DFT results

rev-vdW-DF2 gives O₂ on (1×1)-H/Co(0001), H at fcc sites (coverage 1.19 per nm², reacted: O2H (with H from the surface, on Co)) (remark: not checked against measurements; other products may be lower) a reactive adsorption energy from the gas (negative if exothermic) of -1.02 eV.